rhombohedral MnP₂S₆ (R3, #146); r2SCAN+rVV10; bulk/shear modulus ratio: 1.55; longitudinal elastic wave velocity (vl): 4.25 km s⁻¹; vt: 2.50 km s⁻¹; average sound velocity: 2.77 km s⁻¹; characteristic Debye temperature Θ: 300 K; minimum lattice contribution to the thermal conductivity: 0.68 W/(m·K)